Computed values

(100)-oriented Ga3AsSb2 surface [#119], 8.4 Å thin film by rSCAN (remark: doubtful: it includes the strain energy of another functional's geometry) -> surface energy 0.57 J/m²
InAs (indium(III) arsenide), (110) surface, 17.2 Å thin film by PBEsol -> surface energy 0.54 J/m²; vs experiment: surface energy = 0.43 J/m² (single crystal, (110) face, indentation)
(11-20)-oriented rhombohedral sodium niobium oxide surface [#161], 5.5 Å thin film by PET-MAD-S 1.6 (machine-learned potential) -> surface energy 0.85 J/m²
BeTiB [P-6m2], (11-20) surface, 6.6 Å film by PBEsol (remark: doubtful: it includes the strain energy of another functional's geometry) -> surface energy 3.49 J/m²
orthorhombic NiGe [Pnma], (100) surface, 10.6 Å film by MACE-MPA-0 (machine-learned potential) -> surface energy 1.56 J/m²
(010)-oriented Ti2FeP2Cl2 surface [#8], 8.2 Å thin film by PET-OMat-S (machine-learned potential) -> surface energy 0.45 J/m²
(100)-oriented SnTiSr2O6 surface [#87], 11.3 Å thin film by PBE -> surface energy 0.96 J/m²
FeSi-type OsSi [P213], (001) surface, 9.5 Å film by PET-OMat-S (machine-learned potential) -> surface energy 2.59 J/m²